Q: What does PBE+D3 give for the neutral point defect V_As in Al3PAs2 in Imm2 (30-atom cell, from the pure elements) (remark: doubtful: it includes the strain energy of another functional's geometry)?
A: The defect formation energy is 4.2 eV.